Relaxed structures from a DFT study of these cases, among others:
- the reaction 1/2 I2(g) → I(surface) on a rearranged form of bare C54-TiSi2(001), after adsorbing 0.6 I per nm²
- the reaction I(g) → I(surface) on a rearranged form of bare C54-TiSi2(001), after adsorbing 0.6 I per nm²
- the reaction HI(g) → I(surface) + 1/2 H2(g) on a rearranged form of bare C54-TiSi2(001), after adsorbing 0.6 I per nm²
- the removal of one surface atom as Ti(g) on a rearranged form of bare C54-TiSi2(001), after adsorbing 0.6 I per nm²
- the reaction 1/2 I2(g) → I(surface) on a rearranged form of bare C54-TiSi2(001), after adsorbing 3.8 I per nm²
- the reaction I(g) → I(surface) on a rearranged form of bare C54-TiSi2(001), after adsorbing 3.8 I per nm²
- the reaction HI(g) → I(surface) + 1/2 H2(g) on a rearranged form of bare C54-TiSi2(001), after adsorbing 3.8 I per nm²
- the removal of one surface atom as TiI(g) on a rearranged form of bare C54-TiSi2(001), after adsorbing 3.8 I per nm²

They can include metastable forms and reference structures, such as a clean host or a free molecule. Learned potentials proposed many of the starting structures, and made any amorphous part.

The surface at one coverage (ISi64Ti32), relaxed in r2SCAN+rVV10 with the first 48 atoms held:
97
Lattice="12.5473 0 0 -1.763 12.492 0 0 0 26" pbc="T T F"
Si 4.962 0.254 2
Ti 2.242 0.781 2
Si 12.07 1.307 2
Si 9.447 1.816 2
Ti 6.727 2.342 2
Si 4.008 2.869 2
Si 1.384 3.377 2
Ti 11.212 3.904 2
Si 8.493 4.43 2
Si 5.869 4.939 2
Ti 3.15 5.465 2
Si 0.43 5.992 2
Si 10.354 6.5 2
Ti 7.634 7.027 2
Si 4.915 7.553 2
Si 2.292 8.062 2
Ti -0.428 8.588 2
Si 9.4 9.115 2
Si 6.776 9.623 2
Ti 4.057 10.15 2
Si 1.338 10.676 2
Si -1.286 11.184 2
Ti 8.542 11.711 2
Si 5.822 12.238 2
Ti 0 0 4.127
Si 9.828 0.527 4.127
Si 7.204 1.035 4.127
Ti 4.485 1.562 4.127
Si 1.765 2.088 4.127
Si 11.689 2.596 4.127
Ti 8.97 3.123 4.127
Si 6.25 3.65 4.127
Si 3.627 4.158 4.127
Ti 0.907 4.684 4.127
Si 10.735 5.211 4.127
Si 8.112 5.719 4.127
Ti 5.392 6.246 4.127
Si 2.673 6.773 4.127
Si 0.049 7.281 4.127
Ti 9.877 7.808 4.127
Si 7.158 8.334 4.127
Si 4.534 8.842 4.127
Ti 1.815 9.369 4.127
Si -0.905 9.896 4.127
Si 9.019 10.404 4.127
Ti 6.299 10.931 4.127
Si 3.58 11.457 4.127
Si 0.956 11.965 4.127
Si 8.049 1.988 6.198
Si 1.819 5.714 6.234
Ti -0.87 6.247 6.228
Ti 3.606 7.811 6.244
Si 0.867 8.362 6.24
Si 7.177 11.995 6.189
Ti 6.184 0.045 6.285
Si 3.412 0.481 6.325
Si 0.961 1.18 6.279
Ti 10.808 1.556 6.308
Si 5.474 2.617 6.299
Ti 2.785 3.104 6.334
Si 10.025 4.166 6.25
Si 4.508 5.211 6.262
Si 8.924 6.79 6.266
Si 6.334 7.29 6.275
Si 10.785 8.818 6.309
Ti 8.082 9.402 6.342
Si 5.348 9.902 6.274
Si 2.722 10.388 6.29
Si 9.765 11.427 6.293
Si 0.081 3.576 6.439
Ti 7.231 4.622 6.392
Ti -0.067 10.988 6.369
Si 9.27 2.927 8.14
Si 12.45 0.129 8.191
Si 4.305 1.624 8.246
Si 2.079 4.56 8.312
Si 3.995 6.42 8.325
Ti 1.356 7.016 8.328
Si 5.414 11.248 8.268
Ti 6.894 1.756 8.418
Ti 4.985 4.03 8.434
Ti 9.512 5.513 8.401
Si 6.717 6.164 8.429
Si 11.273 7.509 8.395
Si 8.614 7.923 8.446
Ti 5.715 8.6 8.449
Si 3.004 9.046 8.379
Si 0.444 9.418 8.412
Ti 8.166 12.296 8.389
Si -0.455 5.046 8.494
Ti 10.319 10.091 8.463
Ti 2.455 11.618 8.488
Si 7.791 9.95 9.133
Si 7.465 4.108 9.234
Si 0.006 11.548 9.197
Si 4.186 10.198 9.986
I 8.468 0.724 10.673

The surface at one coverage (ISi64Ti32), relaxed in r2SCAN+rVV10 with the first 48 atoms held:
97
Lattice="12.5473 0 0 -1.763 12.492 0 0 0 26" pbc="T T F"
Si 4.962 0.254 2
Ti 2.242 0.781 2
Si 12.07 1.307 2
Si 9.447 1.816 2
Ti 6.727 2.342 2
Si 4.008 2.869 2
Si 1.384 3.377 2
Ti 11.212 3.904 2
Si 8.493 4.43 2
Si 5.869 4.939 2
Ti 3.15 5.465 2
Si 0.43 5.992 2
Si 10.354 6.5 2
Ti 7.634 7.027 2
Si 4.915 7.553 2
Si 2.292 8.062 2
Ti -0.428 8.588 2
Si 9.4 9.115 2
Si 6.776 9.623 2
Ti 4.057 10.15 2
Si 1.338 10.676 2
Si -1.286 11.184 2
Ti 8.542 11.711 2
Si 5.822 12.238 2
Ti 0 0 4.127
Si 9.828 0.527 4.127
Si 7.204 1.035 4.127
Ti 4.485 1.562 4.127
Si 1.765 2.088 4.127
Si 11.689 2.596 4.127
Ti 8.97 3.123 4.127
Si 6.25 3.65 4.127
Si 3.627 4.158 4.127
Ti 0.907 4.684 4.127
Si 10.735 5.211 4.127
Si 8.112 5.719 4.127
Ti 5.392 6.246 4.127
Si 2.673 6.773 4.127
Si 0.049 7.281 4.127
Ti 9.877 7.808 4.127
Si 7.158 8.334 4.127
Si 4.534 8.842 4.127
Ti 1.815 9.369 4.127
Si -0.905 9.896 4.127
Si 9.019 10.404 4.127
Ti 6.299 10.931 4.127
Si 3.58 11.457 4.127
Si 0.956 11.965 4.127
Si 1.091 1.027 6.197
Si 1.801 5.717 6.249
Ti 3.615 7.814 6.234
Si 7.168 12.031 6.161
Ti 6.197 0.018 6.297
Si 3.495 0.413 6.294
Ti 10.826 1.574 6.289
Si 8.083 1.965 6.269
Si 5.512 2.593 6.301
Si -0.221 3.777 6.252
Si 9.871 4.105 6.329
Si 4.474 5.254 6.283
Ti 11.636 6.266 6.276
Si 8.921 6.811 6.291
Si 6.34 7.284 6.264
Si 0.874 8.364 6.263
Si 10.781 8.84 6.327
Si 5.327 9.916 6.254
Si 2.749 10.364 6.328
Si 9.779 11.477 6.308
Ti 2.765 3.1 6.363
Ti 7.196 4.655 6.372
Ti 8.048 9.437 6.367
Ti -0.046 10.987 6.387
Si 0.69 2.588 8.064
Si -0.001 0.245 8.247
Si 4.205 1.651 8.191
Si 5.847 11.314 8.215
Si 9.262 2.623 8.319
Si 2.346 4.668 8.349
Ti 8.262 12.393 8.321
Ti 4.989 4.022 8.405
Ti 9.458 5.486 8.419
Si 6.688 6.146 8.433
Si 4.058 6.568 8.418
Ti 1.351 7.007 8.369
Si 8.588 7.965 8.45
Ti 5.758 8.611 8.383
Si 0.523 9.439 8.441
Ti 6.781 1.608 8.518
Si 11.255 7.566 8.478
Si 3.115 8.989 8.469
Ti 10.342 10.166 8.474
Ti 2.598 11.636 8.538
Si -0.51 5.211 8.643
Si 7.445 4.058 9.215
Si 7.777 10.047 9.185
Si 0.13 11.589 9.188
I 5.925 0.032 10.799

The surface at one coverage (I6Si64Ti32, net moment 1.4 μB), relaxed in r2SCAN+rVV10 with the first 48 atoms held:
102
Lattice="12.5473 0 0 -1.763 12.492 0 0 0 26" pbc="T T F"
Si 4.962 0.254 2
Ti 2.242 0.781 2
Si 12.07 1.307 2
Si 9.447 1.816 2
Ti 6.727 2.342 2
Si 4.008 2.869 2
Si 1.384 3.377 2
Ti 11.212 3.904 2
Si 8.493 4.43 2
Si 5.869 4.939 2
Ti 3.15 5.465 2
Si 0.43 5.992 2
Si 10.354 6.5 2
Ti 7.634 7.027 2
Si 4.915 7.553 2
Si 2.292 8.062 2
Ti -0.428 8.588 2
Si 9.4 9.115 2
Si 6.776 9.623 2
Ti 4.057 10.15 2
Si 1.338 10.676 2
Si -1.286 11.184 2
Ti 8.542 11.711 2
Si 5.822 12.238 2
Ti 0 0 4.127
Si 9.828 0.527 4.127
Si 7.204 1.035 4.127
Ti 4.485 1.562 4.127
Si 1.765 2.088 4.127
Si 11.689 2.596 4.127
Ti 8.97 3.123 4.127
Si 6.25 3.65 4.127
Si 3.627 4.158 4.127
Ti 0.907 4.684 4.127
Si 10.735 5.211 4.127
Si 8.112 5.719 4.127
Ti 5.392 6.246 4.127
Si 2.673 6.773 4.127
Si 0.049 7.281 4.127
Ti 9.877 7.808 4.127
Si 7.158 8.334 4.127
Si 4.534 8.842 4.127
Ti 1.815 9.369 4.127
Si -0.905 9.896 4.127
Si 9.019 10.404 4.127
Ti 6.299 10.931 4.127
Si 3.58 11.457 4.127
Si 0.956 11.965 4.127
Si 3.529 0.435 6.242
Si 1.005 0.952 6.223
Si 8.207 1.955 6.194
Si 5.334 2.672 6.213
Si 0.898 8.317 6.246
Ti 6.248 0.091 6.349
Ti 2.71 3.097 6.343
Si -0.155 3.767 6.256
Si 9.912 4.218 6.29
Si 4.484 5.235 6.274
Si 1.807 5.71 6.255
Ti -0.88 6.247 6.259
Si 8.957 6.757 6.298
Si 6.327 7.292 6.27
Ti 3.6 7.826 6.281
Si 10.809 8.805 6.319
Ti 8.089 9.35 6.252
Si 5.351 9.94 6.302
Si 2.735 10.421 6.284
Ti 0.016 10.917 6.309
Si 9.893 11.411 6.27
Si 7.229 11.928 6.278
Ti 10.779 1.585 6.358
Ti 7.191 4.634 6.376
Si 0.477 2.35 8.092
Si 6.95 2.548 8.065
Si 3.983 1.624 8.194
Si 11.219 0.039 8.348
Si 9.474 3.035 8.297
Si 2.209 4.584 8.345
Si 4.139 6.433 8.348
Si 8.604 8.013 8.338
Si 3.104 9.226 8.345
Si 0.477 9.432 8.327
Si 7.568 10.689 8.335
Si 6.701 6.137 8.358
Ti 1.406 7.018 8.376
Si 4.924 11.169 8.415
Ti 8.573 0.658 8.543
Ti 4.901 3.961 8.504
Si 11.269 7.556 8.457
Ti 5.836 8.623 8.523
Ti 10.35 10.143 8.54
Si -0.466 12.399 8.45
Si -0.505 5.253 8.61
Ti 9.463 5.58 8.645
Ti 2.162 11.637 8.557
Ti 5.881 0.985 9.782
I 5.159 3.42 11.181
I 8.855 5.497 11.197
I 5.864 8.672 11.154
I 10.301 10.022 11.184
I 8.261 0.671 11.263
I 2.482 11.772 11.286

The surface at one coverage (I8Si64Ti32), relaxed in r2SCAN+rVV10 with the first 48 atoms held:
104
Lattice="12.5473 0 0 -1.763 12.492 0 0 0 26" pbc="T T F"
Si 4.962 0.254 2
Ti 2.242 0.781 2
Si 12.07 1.307 2
Si 9.447 1.816 2
Ti 6.727 2.342 2
Si 4.008 2.869 2
Si 1.384 3.377 2
Ti 11.212 3.904 2
Si 8.493 4.43 2
Si 5.869 4.939 2
Ti 3.15 5.465 2
Si 0.43 5.992 2
Si 10.354 6.5 2
Ti 7.634 7.027 2
Si 4.915 7.553 2
Si 2.292 8.062 2
Ti -0.428 8.588 2
Si 9.4 9.115 2
Si 6.776 9.623 2
Ti 4.057 10.15 2
Si 1.338 10.676 2
Si -1.286 11.184 2
Ti 8.542 11.711 2
Si 5.822 12.238 2
Ti 0 0 4.127
Si 9.828 0.527 4.127
Si 7.204 1.035 4.127
Ti 4.485 1.562 4.127
Si 1.765 2.088 4.127
Si 11.689 2.596 4.127
Ti 8.97 3.123 4.127
Si 6.25 3.65 4.127
Si 3.627 4.158 4.127
Ti 0.907 4.684 4.127
Si 10.735 5.211 4.127
Si 8.112 5.719 4.127
Ti 5.392 6.246 4.127
Si 2.673 6.773 4.127
Si 0.049 7.281 4.127
Ti 9.877 7.808 4.127
Si 7.158 8.334 4.127
Si 4.534 8.842 4.127
Ti 1.815 9.369 4.127
Si -0.905 9.896 4.127
Si 9.019 10.404 4.127
Ti 6.299 10.931 4.127
Si 3.58 11.457 4.127
Si 0.956 11.965 4.127
Ti 6.274 0 6.299
Si 3.575 0.507 6.269
Si 0.909 1.054 6.27
Ti 10.758 1.562 6.299
Si 8.06 2.069 6.269
Si 5.394 2.616 6.269
Ti 2.696 3.123 6.298
Si -0.003 3.63 6.27
Si 9.879 4.177 6.27
Ti 7.181 4.685 6.298
Si 4.483 5.191 6.269
Si 1.817 5.739 6.27
Ti -0.882 6.246 6.298
Si 8.967 6.753 6.27
Si 6.302 7.3 6.27
Ti 3.603 7.807 6.3
Si 0.905 8.315 6.27
Si 10.787 8.861 6.269
Ti 8.088 9.369 6.298
Si 5.39 9.877 6.269
Si 2.724 10.424 6.269
Ti 0.026 10.93 6.298
Si 9.875 11.438 6.269
Si 7.209 11.984 6.27
Si 11.263 0.128 8.342
Si 5.769 1.434 8.342
Si 3.2 1.69 8.342
Si 10.254 2.995 8.343
Si 7.685 3.252 8.342
Si 2.191 4.555 8.342
Si -0.378 4.813 8.342
Si 6.676 6.117 8.342
Si 4.107 6.372 8.341
Si 11.162 7.679 8.342
Si 8.593 7.936 8.342
Si 3.1 9.242 8.341
Si 0.531 9.498 8.343
Si 7.584 10.802 8.342
Si 5.015 11.059 8.342
Si -0.478 12.363 8.342
Ti 8.516 0.781 8.527
Ti 0.452 2.342 8.527
Ti 4.938 3.904 8.527
Ti 9.424 5.465 8.527
Ti 1.362 7.027 8.528
Ti 5.845 8.588 8.527
Ti 10.331 10.15 8.527
Ti 2.269 11.711 8.527
I 8.517 0.781 11.148
I 0.461 2.345 11.149
I 4.94 3.907 11.149
I 9.424 5.465 11.148
I 1.37 7.028 11.149
I 5.828 8.584 11.149
I 10.327 10.15 11.148
I 2.269 11.709 11.148

The surface at one coverage (I12Si64Ti32), relaxed in r2SCAN+rVV10 with the first 48 atoms held:
108
Lattice="12.5473 0 0 -1.763 12.492 0 0 0 26" pbc="T T F"
Si 4.962 0.254 2
Ti 2.242 0.781 2
Si 12.07 1.307 2
Si 9.447 1.816 2
Ti 6.727 2.342 2
Si 4.008 2.869 2
Si 1.384 3.377 2
Ti 11.212 3.904 2
Si 8.493 4.43 2
Si 5.869 4.939 2
Ti 3.15 5.465 2
Si 0.43 5.992 2
Si 10.354 6.5 2
Ti 7.634 7.027 2
Si 4.915 7.553 2
Si 2.292 8.062 2
Ti -0.428 8.588 2
Si 9.4 9.115 2
Si 6.776 9.623 2
Ti 4.057 10.15 2
Si 1.338 10.676 2
Si -1.286 11.184 2
Ti 8.542 11.711 2
Si 5.822 12.238 2
Ti 0 0 4.127
Si 9.828 0.527 4.127
Si 7.204 1.035 4.127
Ti 4.485 1.562 4.127
Si 1.765 2.088 4.127
Si 11.689 2.596 4.127
Ti 8.97 3.123 4.127
Si 6.25 3.65 4.127
Si 3.627 4.158 4.127
Ti 0.907 4.684 4.127
Si 10.735 5.211 4.127
Si 8.112 5.719 4.127
Ti 5.392 6.246 4.127
Si 2.673 6.773 4.127
Si 0.049 7.281 4.127
Ti 9.877 7.808 4.127
Si 7.158 8.334 4.127
Si 4.534 8.842 4.127
Ti 1.815 9.369 4.127
Si -0.905 9.896 4.127
Si 9.019 10.404 4.127
Ti 6.299 10.931 4.127
Si 3.58 11.457 4.127
Si 0.956 11.965 4.127
Si 6.297 7.292 6.244
Si 1.012 8.29 6.223
Si 5.395 9.888 6.24
Ti 6.25 0.011 6.274
Si 3.551 0.55 6.274
Si 0.923 1.043 6.266
Ti 10.772 1.551 6.311
Si 8.073 2.055 6.257
Si 5.37 2.617 6.285
Ti 2.671 3.147 6.305
Si -0.04 3.642 6.251
Si 9.914 4.177 6.301
Ti 7.183 4.667 6.304
Si 4.478 5.192 6.27
Si 1.839 5.746 6.286
Si 8.987 6.73 6.311
Ti 3.626 7.817 6.285
Si 10.71 8.811 6.306
Ti 8.084 9.35 6.296
Si 2.696 10.451 6.261
Ti 0.015 10.916 6.306
Si 9.866 11.438 6.268
Si 7.206 11.983 6.261
Ti -0.871 6.24 6.353
Si -0.212 8.862 8.091
Si 5.673 1.39 8.325
Si 7.541 3.138 8.319
Si 6.707 6.2 8.314
Si 4.214 6.407 8.325
Si 3.062 9.306 8.303
Si 7.534 10.776 8.313
Si 4.974 11.04 8.284
Si -0.483 12.34 8.329
Si 11.227 0.172 8.394
Ti 0.44 2.35 8.431
Si 10.046 2.813 8.367
Si 2.405 4.613 8.397
Si 8.747 7.928 8.362
Ti 8.398 0.697 8.522
Si 3.086 1.768 8.485
Ti 5.858 8.62 8.473
Ti 10.23 10.201 8.541
Ti 2.28 11.777 8.488
Ti 4.915 3.877 8.574
Ti 9.17 5.329 8.565
Ti 1.635 7.147 8.561
I -0.648 5.528 9.104
Si 2.547 3.268 10.234
I 11.574 1.739 10.753
I 7.876 0.504 11.099
I 2.26 7.324 11.112
I 6.109 8.707 11.082
I 10.35 10.189 11.147
I 2.164 11.586 11.076
I 5.46 3.744 11.177
I 8.743 5.266 11.179
Si 2.002 3.604 12.603
I -0.193 4.721 12.873
I 1.803 1.348 13.564
I 3.464 4.865 14.135

The surface at one coverage (I12Si64Ti32), relaxed in r2SCAN+rVV10 with the first 48 atoms held:
108
Lattice="12.5473 0 0 -1.763 12.492 0 0 0 26" pbc="T T F"
Si 4.962 0.254 2
Ti 2.242 0.781 2
Si 12.07 1.307 2
Si 9.447 1.816 2
Ti 6.727 2.342 2
Si 4.008 2.869 2
Si 1.384 3.377 2
Ti 11.212 3.904 2
Si 8.493 4.43 2
Si 5.869 4.939 2
Ti 3.15 5.465 2
Si 0.43 5.992 2
Si 10.354 6.5 2
Ti 7.634 7.027 2
Si 4.915 7.553 2
Si 2.292 8.062 2
Ti -0.428 8.588 2
Si 9.4 9.115 2
Si 6.776 9.623 2
Ti 4.057 10.15 2
Si 1.338 10.676 2
Si -1.286 11.184 2
Ti 8.542 11.711 2
Si 5.822 12.238 2
Ti 0 0 4.127
Si 9.828 0.527 4.127
Si 7.204 1.035 4.127
Ti 4.485 1.562 4.127
Si 1.765 2.088 4.127
Si 11.689 2.596 4.127
Ti 8.97 3.123 4.127
Si 6.25 3.65 4.127
Si 3.627 4.158 4.127
Ti 0.907 4.684 4.127
Si 10.735 5.211 4.127
Si 8.112 5.719 4.127
Ti 5.392 6.246 4.127
Si 2.673 6.773 4.127
Si 0.049 7.281 4.127
Ti 9.877 7.808 4.127
Si 7.158 8.334 4.127
Si 4.534 8.842 4.127
Ti 1.815 9.369 4.127
Si -0.905 9.896 4.127
Si 9.019 10.404 4.127
Ti 6.299 10.931 4.127
Si 3.58 11.457 4.127
Si 0.956 11.965 4.127
Si 8.047 2.071 6.243
Si 9.884 4.194 6.235
Si 8.962 6.736 6.233
Si 5.518 9.845 6.223
Si 2.522 10.607 6.224
Si 0.927 1.059 6.26
Ti 10.743 1.578 6.289
Si 5.404 2.625 6.252
Ti 2.715 3.082 6.296
Si -0.004 3.614 6.251
Ti 7.183 4.689 6.282
Si 4.47 5.211 6.288
Si 1.852 5.66 6.326
Ti -0.877 6.243 6.302
Si 6.323 7.284 6.263
Ti 3.62 7.821 6.325
Si 0.993 8.29 6.293
Si 10.782 8.843 6.268
Ti 8.107 9.367 6.318
Ti -0.043 10.951 6.301
Si 9.846 11.451 6.251
Si 7.205 12.014 6.253
Si 3.57 0.498 6.435
Ti 4.536 12.432 6.355
Si 3.86 9.911 7.957
Si 0.157 9.354 8.236
Si 11.32 0.156 8.305
Si 5.767 1.448 8.314
Si 10.279 3.068 8.302
Si 7.687 3.255 8.296
Si -0.379 4.814 8.299
Si 6.608 6.078 8.322
Si 8.561 7.893 8.312
Si 7.624 10.845 8.322
Si 4.037 6.432 8.398
Si 11.054 7.571 8.423
Si -0.453 12.364 8.399
Ti 8.665 0.877 8.471
Ti 0.426 2.33 8.494
Ti 4.941 3.896 8.504
Si 2.243 4.328 8.527
Ti 9.349 5.439 8.488
Ti 1.268 6.904 8.483
Ti 5.979 8.579 8.527
Ti 10.228 10.13 8.512
Si 3.089 1.944 8.588
Si 5.291 11.408 8.934
I 1.919 9.213 10.103
I 8.226 9.369 10.71
I -0.475 6.582 10.773
I -1.141 11.086 10.896
Ti 2.69 3.152 10.974
I 4.966 7.776 10.97
I 9.212 1.111 11.065
I 8.676 5.248 11.069
I -0.024 2.529 11.154
I 5.377 3.825 11.167
I 4.212 11.845 11.173
I 3.104 1.099 12.573
I 2.29 5.195 12.628

The surface at one coverage (I18Si64Ti32), relaxed in r2SCAN+rVV10 with the first 48 atoms held:
114
Lattice="12.5473 0 0 -1.763 12.492 0 0 0 26" pbc="T T F"
Si 4.962 0.254 2
Ti 2.242 0.781 2
Si 12.07 1.307 2
Si 9.447 1.816 2
Ti 6.727 2.342 2
Si 4.008 2.869 2
Si 1.384 3.377 2
Ti 11.212 3.904 2
Si 8.493 4.43 2
Si 5.869 4.939 2
Ti 3.15 5.465 2
Si 0.43 5.992 2
Si 10.354 6.5 2
Ti 7.634 7.027 2
Si 4.915 7.553 2
Si 2.292 8.062 2
Ti -0.428 8.588 2
Si 9.4 9.115 2
Si 6.776 9.623 2
Ti 4.057 10.15 2
Si 1.338 10.676 2
Si -1.286 11.184 2
Ti 8.542 11.711 2
Si 5.822 12.238 2
Ti 0 0 4.127
Si 9.828 0.527 4.127
Si 7.204 1.035 4.127
Ti 4.485 1.562 4.127
Si 1.765 2.088 4.127
Si 11.689 2.596 4.127
Ti 8.97 3.123 4.127
Si 6.25 3.65 4.127
Si 3.627 4.158 4.127
Ti 0.907 4.684 4.127
Si 10.735 5.211 4.127
Si 8.112 5.719 4.127
Ti 5.392 6.246 4.127
Si 2.673 6.773 4.127
Si 0.049 7.281 4.127
Ti 9.877 7.808 4.127
Si 7.158 8.334 4.127
Si 4.534 8.842 4.127
Ti 1.815 9.369 4.127
Si -0.905 9.896 4.127
Si 9.019 10.404 4.127
Ti 6.299 10.931 4.127
Si 3.58 11.457 4.127
Si 0.956 11.965 4.127
Si 0.924 1.013 6.242
Si 5.393 2.619 6.232
Ti 2.718 3.104 6.226
Si 0.148 3.615 6.226
Si 4.416 5.207 6.185
Si 10.826 8.855 6.221
Ti 8.113 9.377 6.244
Si 5.527 9.874 6.236
Si 9.841 11.476 6.218
Si 3.533 0.529 6.323
Ti 10.788 1.622 6.278
Si 8.071 1.943 6.34
Si 9.704 4.194 6.28
Ti 7.128 4.689 6.29
Ti 11.623 6.208 6.298
Si 8.915 6.804 6.325
Si 6.326 7.306 6.285
Ti 3.645 7.824 6.321
Si 0.998 8.127 6.318
Si 2.604 10.387 6.31
Ti 0.029 10.895 6.306
Ti 4.456 12.475 6.298
Si 1.803 5.739 6.392
Si 7.224 12.102 6.439
Si 11.273 3.995 7.988
Si 4.177 10.299 8.032
Si 11.289 0.156 8.271
Si 7.231 3.082 8.263
Si 6.924 6.154 8.309
Si 10.935 7.647 8.319
Si 0.225 9.184 8.274
Si -0.418 12.336 8.297
Si 5.529 1.39 8.405
Ti 4.756 3.962 8.401
Si 2.074 4.182 8.414
Ti 10.343 10.211 8.405
Si 7.75 10.692 8.392
Si 3.079 1.878 8.477
Ti 0.416 2.214 8.488
Ti 9.453 5.585 8.541
Si 8.596 8.285 8.61
Ti 6.018 8.613 8.569
Ti 2.234 11.818 8.624
I 3.831 6.821 8.925
I 8.735 3.357 10.294
I 1.748 9.46 10.341
I 6.416 0.094 10.492
Ti 2.434 3.156 10.771
Ti 8.125 9.885 10.778
I -0.223 2.384 11.12
I 5.061 3.928 11.115
I 10.871 6.333 11.074
I 10.799 10.454 11.067
I 5.685 8.84 11.3
I 2.989 0.481 11.378
I 1.825 5.619 12.276
Si 9.074 7.823 12.262
I 7.713 11.948 12.397
I 7.547 6.056 13.144
Si 2.459 3.285 13.353
Si 10.319 8.062 14.312
I -0.119 9.35 14.277
I 0.678 2.529 14.893
I 4.357 3.728 14.879
I 10.986 5.874 15.207
I 8.752 9.207 15.812
